crystal	system	method	remark	core-level C 1s binding energy (from the vacuum level of the adsorbate-free surface, calibrated to one measured line) [eV]
(101) surface of α-cristobalite SiO2 with a single-silanol density of 4.9 nm⁻²	C atom (in a molecule with no bond to the surface; bonded to H, 2 C and Ru; one of 5 alike) of intact adsorbed RuCpEt(CO)2, adsorbate coverage of 0.61 per nm²	HSE06 ΔSCF on r2SCAN+rVV10 geometries	its lab check passed, but had no case like this	290.77